Calculated properties

Within hybrid DFT (HSE06), WSn3O6 [R-3, No. 148] is found to have a mass that the first step gives off as O2 of 5.0 %.
TlAlF4 [P4/mbm] was studied in r2SCAN+rVV10, where its bulk modulus equals 63 GPa.
Within r2SCAN+rVV10, SnZr2O2 [I4/mmm, No. 139] is found to have a formation energy of -2.41 eV per atom.
Within DFT (r2SCAN), A15 IrTi3 [Pm-3n, No. 223] is found to have a formation energy of -0.61 eV per atom.
The (121) surface of Zr3Fe4Si4 [Immm] was studied in RPBE, where its adsorption energy of O by RPBE equals -1.522 eV.
Within DFT (PBEsol), GaV7 [I4/mmm, No. 139] is found to have a magnetic moment of 0.00 μB per atom.
BiGdTe3 [R3m, No. 160] was studied in r2SCAN+rVV10, where its volume equals 34.9 Å³ per atom.
Within r2SCAN+rVV10, the (1 1 0) facet of CsCl-type ZnLa is found to have a surface energy of 0.97 J/m².
The (100) surface of Au3HfTe4 [P-43m] was studied in DFT (r2SCAN), where its work function equals 5.00 eV.
Within DFT (r2SCAN), RhHf15C8N8 [P1, No. 1] is found to have a formation energy of -1.42 eV per atom.
Within r2SCAN+U, the (0 0 1) facet of double perovskite TaCrCa2O6 (on: cation) is found to have an adsorption energy of NH3 on a metal or metalloid ion of -1.26 eV.
SrBa2SeO6 [Fm-3m, No. 225] was studied in DFT (r2SCAN), where its formation energy equals -2.32 eV per atom.